Simulation summary

| formula | system | method | remark | E_a from the adsorbed reactant [eV] |
|---|---|---|---|---|
| the reaction Ir(MeCp)(cod)* → Ir(cyclo[CCH2CH2CHCHCH2CH2CH])(MeCp)* + H* on Ir(111) precovered with 3.7 NH per nm² | 1.61 nm² cell, cod: 1,5-cyclooctadiene | r2SCAN+rVV10//rev-vdW-DF2 | the same calculation in rev-vdW-DF2 missed its lab check on clean surfaces' barriers; the layer has a lower arrangement that the search missed; the search may have missed a lower arrangement of the layer | 0.94 |
| the reaction Co(CH2CHCH2)(CO)3* → Co(CH2CHCH2)(CO)2* + CO* on Co/Si-terminated CoSi(100) precovered with 5.1 I per nm² | 1.56 nm² cell | RPBE//rev-vdW-DF2 | the reactant is unbound in this method, so this means little | 3.60 |
| the reaction SiH2SiH2SiH2* → SiH2SiH2* + SiH2* on Si-terminated Mo5Si3(110) | - | rev-vdW-DF2 | this method missed its lab check; the saddle has no imaginary mode on a rigid slab | 0.85 |
| surface step BH2OC(CH3)(CHC(CH3)(O))* → BHOC(CH3)(CHC(CH3)(O))* + H* on the Mo(321) surface | - | r2SCAN+rVV10//rev-vdW-DF2 | the same calculation in rev-vdW-DF2 missed its lab check; a lower, chelated state may have been missed | 0.21 |
| Rh(acac)(CO)2_ad → Rh(CH3C(O)CHC(CH2)O)(CO)2_ad + H_ad on rhodium (211) bearing 11.2 preadsorbed B per nm² | 1.78 nm² cell, acac: acetylacetonate | r2SCAN+rVV10//rev-vdW-DF2 | the same calculation in rev-vdW-DF2 missed its lab check on clean surfaces' barriers; the surface itself rearranges; the slab's lower magnetic state isn't used | 0.44 |
| the reaction SiH3Cl* → SiH2Cl* + H* on Ni/Si-terminated NiSi(111) precovered with 2.6 PF3 per nm² | 1.16 nm² cell | r2SCAN+rVV10//rev-vdW-DF2 | the same calculation in rev-vdW-DF2 missed its lab check on clean surfaces' barriers; an adsorbed state may be short-lived | 0.48 |
| the reaction Ru(chd)(CO)3* → Ru(CO)3* + chd* on Al-terminated RuAl(100) precovered with 4.3 C2H5 per nm² | 1.61 nm² cell, chd: 1,3-cyclohexadiene | r2SCAN+rVV10//rev-vdW-DF2 | the same calculation in rev-vdW-DF2 missed its lab check on clean surfaces' barriers | 0.91 |
| surface reaction SiCl3N(C(CH3)(NCH(CH3)2))(CH(CH3)2)(ads) → iPr-amd(ads) + SiCl3(ads) on the Co/Si termination of CoSi2(110) | iPr-amd: N,N'-diisopropylacetamidinate | r2SCAN+rVV10//rev-vdW-DF2 | the same calculation in rev-vdW-DF2 missed its lab check; a lower, chelated state may have been missed; only an estimate, as no saddle converged | 1.01 |